{"compound": "Ag1 Au1 Se1(111̄) surface", "space_group": "C2/m, #12", "method": "r²SCAN", "specific surface energy [J m-2]": 0.2}
{"compound": "Gd1 Hf1 K1 O4", "space_group": "P4̄2₁m, #113", "method": "r²SCAN", "bulk modulus [GPa]": 97}
{"compound": "Ca1 La1 Pd6", "space_group": "P4/mmm, #123", "method": "r²SCAN", "bulk modulus [GPa]": 113}
{"compound": "Sc2InGa2", "space_group": "P4/mbm", "system": "(301) surface", "method": "r²SCAN", "E_vac − EF [eV]": 4.1}
{"compound": "ordered Ba₀.₅Ca₀.₅Sc₃Au₄Ge₄", "space_group": "P3, #143", "method": "r²SCAN", "theoretical density [g/cm3]": 8.92, "energy relative to competing phases [meV per atom]": 52, "cohesive energy (E_coh) [eV per atom]": 4.35, "DOS at the Fermi level [per eV per atom]": 0.22}
{"compound": "Pd7 Sc1", "space_group": "Cmmm, #65", "method": "r²SCAN", "shear modulus [GPa]": 54, "elastic modulus [GPa]": 147}
{"compound": "Ba2AsCl", "space_group": "R-3m", "method": "HSE06+D3", "E_f [eV per atom]": -2.0}
{"compound": "Cu1 Pt5(001) surface", "space_group": "I4/mmm, #139", "method": "GGA-PBEsol", "specific surface energy [J m-2]": 2.2}
{"compound": "Ba1 O5 Ti2", "space_group": "Pnma, #62", "method": "r²SCAN", "bulk modulus [GPa]": 57}
{"compound": "Mg1 N4 Ti3", "space_group": "Pm3̄m, #221", "method": "the RPA on formation and cohesion (on r2SCAN's orbitals)", "E_f (RPA) [eV per atom]": -1.59, "atomisation energy per atom within the random phase approximation (RPA) [eV per atom]": 5.87}
{"compound": "Ga1 Rb1 Te2(110) surface", "space_group": "I4/mcm, #140", "method": "r2SCAN+rVV10", "specific surface energy [J m-2]": 0.3}
{"compound": "Zr30In5CBi18", "space_group": "R-3m", "system": "(11-20) surface", "method": "r²SCAN", "E_vac − EF [eV]": 4.0}
{"compound": "Er3 N3 W1", "space_group": "P4/nmm, #129", "method": "r²SCAN", "volume [Å3/atom]": 14}
{"compound": "Mo2 N1 Zn1", "space_group": "P6₃/mmc, #194", "method": "GGA-PBEsol", "E_f [eV per atom]": -0.2}
{"compound": "As1 Gd1 O4", "space_group": "P2₁/c, #14", "method": "r²SCAN", "remark": "the magnetic order is undecided", "total magnetic moment per atom [μB/atom]": 1.2}
{"compound": "As3 Zr4", "space_group": "I4̄3d, #220", "system": "interstitial He (Heᵢ)", "method": "r²SCAN", "binding energy of an extra helium atom to the host lattice [eV]": -2.78, "excess volume of the cell with one added He atom over the pristine cell [Å^3]": 8.2, "change in total cell magnetisation on addition of one helium atom [μB]": 0.00}
{"compound": "naquite (FeSi)", "method": "r²SCAN", "theoretical density [g/cm3]": 6.35, "energy relative to competing phases [meV per atom]": -18, "cohesive energy (E_coh) [eV per atom]": 4.94, "DOS at the Fermi level [per eV per atom]": 0.33, "expt.": "density = 6.1 g/cm³ (300 K)"}
{"compound": "Al7 Mo8 O24 Ti1", "space_group": "Pm, #6", "method": "r2SCAN+U", "calculated energy gap [eV]": 2.1}
{"compound": "La1 Pt3", "space_group": "Pm3̄m, #221", "method": "r²SCAN", "total magnetic moment per atom [μB/atom]": 0.0}
{"compound": "Ge1 O10 Ti4", "space_group": "I4₁/a, #88", "method": "r²SCAN", "E_f [eV per atom]": -3.0}
{"compound": "Al1 P3 Sr3", "space_group": "P6₃/m, #176", "method": "r²SCAN", "E_f [eV per atom]": -1.2}
{"compound": "Ge1 O2", "space_group": "Ia3̄d, #230", "system": "ion: H, by: interstitial, directions: 3", "method": "a search for hops corrected in HSE06 (with a learned potential, which alone relaxed some or all structures)", "HSE06 hydrogen interstitial migration energy for three-dimensional diffusion [eV]": 0.22}
{"compound": "Ba1 Hf2 Na6 O20 Ti6", "space_group": "R3̄, #148", "method": "r2SCAN+U", "E_f [eV per atom]": -3.1}
{"compound": "Mn1 Si2", "space_group": "Fddd, #70", "method": "r²SCAN", "largest local moment [μB]": 1.55, "μ_0M_s [T]": 0.00, "magnitude of the spin polarization at the Fermi level [%]": 0.00, "E(lowest non-FM order) − E(FM) [meV per magnetic atom]": -12}
{"compound": "C6 Sc6 W1", "space_group": "R3̄, #148", "method": "r²SCAN", "shear modulus [GPa]": 110, "elastic modulus [GPa]": 265}
{"compound": "Ca1 Ni3 Zn8", "space_group": "C2, #5", "method": "r²SCAN", "E_f [eV per atom]": -0.2}
{"compound": "Co2 Ga2 Rh3 Te8(0001) surface", "space_group": "P3̄m1, #164", "method": "r2SCAN+rVV10", "specific surface energy [J m-2]": 0.2}
{"compound": "Sr2NiSi2", "space_group": "P21/m", "method": "r²SCAN", "shear modulus [GPa]": 26, "elastic modulus [GPa]": 66}
{"compound": "Be4 Ni3 Pt2", "space_group": "I4/mmm, #139", "system": "neutral vacant Pt site (Va_Pt)", "method": "r²SCAN", "change in total cell magnetization due to one vacancy [μB]": -2.12}
{"compound": "S2 V1", "space_group": "P3, #143", "method": "r2SCAN+rVV10", "theoretical density [g/cm3]": 3.48, "energy relative to competing phases [meV per atom]": 35, "cohesive energy (E_coh) [eV per atom]": 4.72, "DOS at the Fermi level [per eV per atom]": 0.25}
{"compound": "Zn2InGaAl2Sn2N8", "space_group": "Pc", "method": "r2SCAN+rVV10", "shear modulus [GPa]": 84, "elastic modulus [GPa]": 216}
{"compound": "Ge1 O4 Zr1", "space_group": "I4₁/a, #88", "method": "r²SCAN", "minimum directional electron effective mass [m₀]": 0.92, "largest principal value of the conduction-band effective mass tensor [m₀]": 3.68, "CB to CB+1 separation ΔE at the CBM k-point [eV]": 0.51, "minimum energy separation to the next conduction band for states near the CBM [eV]": 0.35, "energy of the lowest opposite-spin conduction state above the conduction band minimum [eV]": 0.00, "hole effective mass in the lightest direction [m₀]": 2.29}